We ran mBEEF on Li3AgY4Se8 (P-3m1) (remark: doubtful) and found that its mean electron effective mass is 0.58 electron masses. We ran TASK on H2CdF4 (C2/m) and found that its mean electron effective mass is 0.60 electron masses. We ran rVV10 on C1 F2 O1 S1 (No. 14) and found that its mean electron effective mass is 3.40 electron masses. We ran r2SCAN+D3(BJ) on As4 O7 S1 (No. 2) and found that its mean electron effective mass is 1.07 electron masses. We ran MN12-L on MgWN2 (P63/mmc) (+1% biaxial strain in the (0001) plane) and found that its mean electron effective mass is 0.46 electron masses. We ran PBEsol on Au2Se (Pn-3m) and found that its mean electron effective mass is 0.32 electron masses. We ran TASK on Al4 Ge1 O4 (No. 36) and found that its mean electron effective mass is 0.37 electron masses. When Cs3AuGe4 (Pmmn) is calculated with PBEsol, the mean electron effective mass is 0.91 electron masses. When Pb1 Te4 Zn3 (No. 215) is calculated with EV93 (remark: doubtful: the gap is so narrow that the bands may be inverted), the mean electron effective mass is 0.17 electron masses. When Pt2 S2 Se4 Zr1 (No. 8) is calculated with r2SCAN+rVV10, the mean electron effective mass is 0.44 electron masses. When Ag3 Cu1 Se2 (No. 166) is calculated with PBEsol, the mean electron effective mass is 0.30 electron masses. When keatite (SiO2) (No. 96) ([001], [110] shear strain component = +2.4%) is calculated with r2SCAN, the mean electron effective mass is 0.53 electron masses. As measured, SiO2 (amorphous) has an electron mass of 0.5 m_e (film, tunnelling effective mass, thermally grown thin oxide, Fowler-Nordheim tunnelling). We ran LAK on hexagonal CdSe ([0001], [11-20] shear strain component = +6.75%) and found that its mean electron effective mass is 0.11 electron masses. Measurements on unstrained CdSe (wurtzite, P63mc) find an electron mass of 0.13 m_e (300 K). We ran HLE17 on Fr3HCl2 (P-3m1) and found that its mean electron effective mass is 0.54 electron masses. We ran HSE06 on Ag1 C2 N3 (No. 63) (uniaxial [001] strain of +2%) and found that its mean electron effective mass is 0.42 electron masses. When AgCuZnSiS4 (I-4) is calculated with TASK, the mean electron effective mass is 0.28 electron masses. We ran r2SCAN+D3(BJ) on CH8N4O4S (P-1) (at 1.5 GPa) (remark: doubtful) and found that its mean electron effective mass is 4.65 electron masses. We ran LDA on As3 Ga4 In1 P2 (No. 44) and found that its mean electron effective mass is 0.03 electron masses. We ran r2SCAN on Ca1 I1 N1 Sr1 (No. 160) and found that its mean electron effective mass is 0.53 electron masses. When Ca2MgO3 (P-3m1) is calculated with r2SCAN, the mean electron effective mass is 0.69 electron masses. When C18H16S2 (No. 14) (P = 3 GPa) is calculated with TASK, the mean electron effective mass is 2.47 electron masses. We ran PBEsol on BaPbTi2O6 (Pmm2) (remark: doubtful) and found that its mean electron effective mass is 0.67 electron masses. We ran LDA on urea (CH4N2O) (No. 113) (P = 1 GPa) and found that its mean electron effective mass is 0.78 electron masses. We ran LDA on SrCaRuH6 (F-43m) and found that its mean electron effective mass is 0.68 electron masses. We ran rVV10 on C8H6I4 (No. 2) (remark: doubtful) and found that its mean electron effective mass is 5.07 electron masses. When Ag3 As1 O3 (No. 161) (+0.75% (0001) biaxial strain) is calculated with r2SCAN, the mean electron effective mass is 1.07 electron masses. When Pt1 S4 Se2 Zr2 (No. 8) is calculated with MVS (remark: doubtful), the mean electron effective mass is 0.70 electron masses. We ran rVV10 on Br1 F1 Pb1 (No. 63) and found that its mean electron effective mass is 0.36 electron masses. We ran HSE06+D3(BJ) on C20H19NO4 (No. 2) (-3.6% biaxial (010) strain at constant perpendicular cell length) (remark: doubtful) and found that its mean electron effective mass is 6.87 electron masses. When C3 Ge2 (No. 12) (keeping the Si2C3 lattice) is calculated with r2SCAN, the mean electron effective mass is 0.53 electron masses. We ran LDA on wurtzite MgTe ([1-100], [11-20] shear strain component = +3.6%) and found that its mean electron effective mass is 0.15 electron masses. When SiGeS4 (I-4) (-2% biaxial strain in the (100) plane) is calculated with SCAN, the mean electron effective mass is 0.94 electron masses.